DFT results

BBr3* dissociation to BBr2* + Br* at the (111) surface of molybdenum / harmonic transition-state theory on r2SCAN+rVV10//rev-vdW-DF2 (remark: the same calculation in rev-vdW-DF2 missed its lab check on barriers; a reactant or product has no intact minimum) / log10 of the forward rate coefficient in s⁻¹ at 200 °C: 12.5 / log10 of the forward rate coefficient in s⁻¹ at 300 °C: 12.5 / log10 of the forward rate coefficient in s⁻¹ at 400 °C: 12.5 / common logarithm of the reaction probability per molecule striking the surface from the gas at 300 °C: 0.0
the reaction NH2* → NH* + H* on Ru(0001) precovered with 5.9 NH per nm², 1.02 nm² cell / harmonic transition-state theory on RPBE//rev-vdW-DF2 (remark: the layer rearranges into a lower form than its reference; counts from the reactant's rearranged layer) / log10 of the forward rate coefficient in s⁻¹ at 200 °C: 3.8 / log10 of the forward rate coefficient in s⁻¹ at 300 °C: 5.4 / log10 of the forward rate coefficient in s⁻¹ at 400 °C: 6.6
the reaction cyclo[C(CHCH)CHCHCHCH]* + O* → cyclo[C(CHCH)CCHCHCH]* + OH* on Rh(211) / harmonic transition-state theory on optB88-vdW//rev-vdW-DF2 (remark: the same calculation in rev-vdW-DF2 missed its lab check on barriers) / log10 of the forward rate constant in site⁻¹ s⁻¹ at 200 °C and unit coverages: 3.6 / log10 of the forward rate constant in site⁻¹ s⁻¹ at 300 °C and unit coverages: 5.3 / log10 of the forward rate constant in site⁻¹ s⁻¹ at 400 °C and unit coverages: 6.5 / log10 of the site-normalized backward rate constant in s⁻¹ at unit coverages, 300 °C: 3.7